Task: estimate the PBEsol result for BiSb5As3Se3 (Cm, No. 8).
Answer: formation energy -0.04 eV atom⁻¹

Q: What does r²SCAN give for Rb2AgCuTe2 (rubidium silver copper telluride) (P-6m2, No. 187)?
A: The formation energy is -0.71 eV atom⁻¹.

Task: estimate the r²SCAN result for NaLiAl2Te4 (sodium lithium aluminum telluride) (I-4, No. 82).
Answer: formation energy -0.83 eV atom⁻¹

Task: estimate the LAK result for the Cr-Mn-Al compound CrMnAl (I4mm, No. 107).
Answer: formation energy 0.26 eV atom⁻¹

Task: estimate the r²SCAN result for PbMoF6 (lead molybdenum fluoride) (R-3, No. 148) (remark: doubtful: the cell isn't fully relaxed).
Answer: formation energy -2.64 eV atom⁻¹

Q: What does MS2 give for CsRbS (cesium rubidium sulfide) (F-43m, No. 216)?
A: The formation energy is -1.13 eV atom⁻¹.

Task: estimate the r²SCAN+D4 result for InHOSe (P2_1/m, No. 11) (remark: doubtful: it includes the strain energy of another functional's geometry).
Answer: formation energy -1.09 eV atom⁻¹

Task: estimate the PET-OMAD-S (machine-learned potential) result for ordered Mg0.25Hg0.75S (P-43m, No. 215).
Answer: formation energy -0.49 eV atom⁻¹

Task: estimate the LAK result for Mn2GeSiAs4 (I-4, No. 82) (remark: not the ground state; doubtful: it includes the strain energy of another functional's geometry).
Answer: formation energy -0.20 eV atom⁻¹

Q: What does PBEsol give for ordered Al0.5Ga1.5Se3 (Cm, No. 8)?
A: The formation energy is -0.61 eV atom⁻¹.

Task: estimate the SCAN+rVV10 result for Pt6AuBi (Fm-3m).
Answer: formation energy 0.08 eV atom⁻¹

Q: What does r²SCAN give for the Nb-Mo compound NbMo3 (Fm-3m, No. 225)?
A: The formation energy is -0.09 eV atom⁻¹.